Computed values

According to HSE06, KLi₄NBr₂ [#166] has a calculated VBM–CBM gap of 2.13 eV.
According to M06, Na₂GeMoN₄ [#82] (+0.8% axial strain in the [001] direction) has a calculated VBM–CBM gap of 3.73 eV.
At the HSE06 level, TiPTe [#71] (using the TiPSe cell parameters) shows a calculated VBM–CBM gap of 0.00 eV.
According to r²SCAN-L, AgCuBi [#216] has a calculated VBM–CBM gap of 0.00 eV.